Calculated properties

HSE gives interstitial H near the Al2O3/As-terminated GaAs(001) interface (7.3 Å into the GaAs from interface 2, the lower As-terminated (001) face of GaAs against Al2O3, bonded to 1 As + 1 Ga at charge +1, bonded to 1 Ga at charge -1) (remark: one site in one model; a metastable level; its depth differs with its charge; this method missed its lab check) a thermodynamic charge transition level ε(0/-1) referenced to the GaAs valence band maximum of 0.57 eV, an E_C − E_t (0/-1, GaAs) of 0.68 eV, a thermodynamic charge-state transition energy (0/-1) measured from the valence band top of amorphous Al2O3 of 4.26 eV and a thermodynamic transition level (0/-1), energy below the conduction band minimum of amorphous Al2O3 of 1.18 eV.